Computed values

* baddeleyite (zirconium(IV) oxide), fluorine-on-oxygen substitution paired with a calcium-on-zirconium substitution (FO–CaZr), charge 0, spin 1/2, on the O site with 3 Zr at a mean 2.09 Å, about C1 symmetry, nucleus: Zr with 7 O at 2.04 to 2.35 Å, 2.06 Å from the atom with the most spin: hybrid DFT (HSE06) (remark: this charge is never the stable one; the isotropic part is numerically unsure by about 3 MHz; the isotropic part lacks core polarization) isotropic ⁹¹Zr HFCC 16.5 MHz